## PbSi<sub>2</sub>CGe<sub>2</sub> (space group #44)
DFT-PBEsol results
density: 5.536 g/cm³
mean distance to the nearest neighbour: 2.222 Å
lattice constant a: 3.084 Å
lattice constant b: 3.736 Å
lattice constant c: 21.90 Å
mean distance from the Pb site to its 2 nearest neighbours: 2.430 Å

## ordered Ba<sub>0.75</sub>Sr<sub>0.25</sub>O (space group #221), ε_[001] = +1.5%, uniaxial
DFT-PBE results
density: 5.632 g/cm³
mean distance to the nearest neighbour: 2.732 Å
shortest distance from O to its first shell of neighbours: 2.732 Å
longest distance from O to its first shell of neighbours: 2.784 Å
mean transverse strain: -0.392 %

## Zn<sub>2</sub>SnSiO<sub>6</sub> (space group #146)
DFT-PBEsol results
density: 6.090 g/cm³
mean distance to the nearest neighbour: 1.876 Å
lattice constant a: 5.078 Å
lattice constant c: 13.69 Å
mean distance from the Sn site to its 6 nearest neighbours: 2.068 Å

## Cu3In (space group P-3m1)
DFT-PBEsol results
density: 8.816 g/cm³
mean distance to the nearest neighbour: 2.558 Å
lattice constant a: 2.844 Å
lattice constant c: 8.212 Å
mean distance from the Cu site to its 12 nearest neighbours: 2.713 Å

## Sn2S3Se (space group Cm), Cm order with 38% unlike pairs
PBE+D3(BJ) results
density: 4.889 g/cm³
mean distance to the nearest neighbour: 2.606 Å
lattice constant a: 24.35 Å
lattice constant b: 3.713 Å
lattice constant c: 6.416 Å
β of the conventional cell: 105.0 °

## GaF3 (space group R-3c)
DFT-PBEsol results
density: 4.451 g/cm³
mean distance to the nearest neighbour: 1.922 Å
lattice constant a: 4.963 Å
lattice constant c: 13.29 Å
mean distance from the Ga site to its 6 nearest neighbours: 1.922 Å
measured: density = 4.47 g/cm³ (298 K), a = 5, c = 12.97 Å (VF3 type)

## double perovskite Cs<sub>2</sub>AgInF<sub>6</sub>, ε_[001] = -3%, uniaxial
DFT-r2SCAN results
density: 5.426 g/cm³
mean distance to the nearest neighbour: 2.328 Å
shortest distance from Ag to its first shell of neighbours: 2.315 Å
longest distance from Ag to its first shell of neighbours: 2.489 Å
mean transverse strain: 1.167 %

## Mo (space group Fm-3m)
DFT-PBEsol results
density: 10.27 g/cm³
mean distance to the nearest neighbour: 2.800 Å
lattice constant a: 3.960 Å
mean distance from the Mo site to its 12 nearest neighbours: 2.800 Å
measured: Mo (Im-3m): density = 10.222 g/cm³ (298 K, directly measured density)

## NbAg (space group #166)
DFT-PBEsol results
density: 9.758 g/cm³
mean distance to the nearest neighbour: 2.810 Å
lattice constant a: 2.810 Å
lattice constant c: 14.98 Å
shortest distance from Ag to another atom: 2.810 Å

## elemental bismuth (space group #194)
DFT-PBE results
density: 10.97 g/cm³
mean distance to the nearest neighbour: 3.524 Å
lattice constant a: 3.524 Å
lattice constant c: 5.882 Å
shortest distance from Bi to another atom: 3.524 Å
measured: Bi (trigonal, R-3m): density = 9.79 g/cm³ (single crystal, 295 K)

## wurtzite ZnS (space group P63mc)
DFT-PBEsol results
density: 4.203 g/cm³
mean distance to the nearest neighbour: 2.320 Å
lattice constant a: 3.783 Å
lattice constant c: 6.212 Å
mean distance from the S site to its 4 nearest neighbours: 2.321 Å
measured: density = 4.09 g/cm³ (wurtzite 2H, X-ray density), a = 3.81, c = 6.26 Å (α, 300 K)

## lacunar spinel V<sub>4</sub>GaS<sub>8</sub> (space group #216), ε_[001] = -1.2%, uniaxial
DFT-PBE results
density: 3.844 g/cm³
mean distance to the nearest neighbour: 2.301 Å
shortest distance from S to its first shell of neighbours: 2.300 Å
longest distance from S to its first shell of neighbours: 2.541 Å
mean transverse strain: 0.349 %